Calculated properties

Crystal & Space group & Theory & Remark & ΔEf [eV per atom] \\
\hline
TiHfGe & P4/nmm & PET-OMat-S (machine-learned potential) & - & -0.40 \\
Sc6SnSiO2 & Fm-3m & r2SCAN & - & -1.60 \\
BaMgSO & Cmcm & r2SCAN & - & -2.49 \\
TaCuAl & P4/nmm & r2SCAN & - & -0.06 \\
Mg2HgSn & Fm-3m & HSE06 & - & -0.18 \\
SrGa2H2 & P-3m1 & RPA@r²SCAN & doubtful: it includes the strain energy of another functional's geometry & -0.46 \\
Sn3SSe2 & C2/c & PET-OMAD-S (machine-learned potential) & - & -0.45 \\
Y2CuAu & Fm-3m & PET-OMAD-S (machine-learned potential) & - & -0.54 \\
La3Au3Bi2SbH3 & R3 & r²SCAN+D3(BJ)-ATM+SOC & - & -0.77 \\
BeCd5Se2Te4 & P3m1 & AM05 & doubtful: it includes the strain energy of another functional's geometry & -0.40 \\
CsLi2SbBr6 & R-3 & r²SCAN+D3(BJ) & - & -1.55 \\
BeMgGe2As4 & I-42m & PET-OMAD-S (machine-learned potential) & - & -0.15 \\
Cu2MgSiSe2Te2 & C2 & PBEsol & - & -0.36 \\
LaAuCdGe2 & I-4m2 & r²SCAN-L & doubtful: it includes the strain energy of another functional's geometry & -0.48 \\
InCu & P63/mmc & BEEF-vdW & - & 0.06 \\
HfAgInSn & Pmmm & vdW-DF-cx & - & -0.18 \\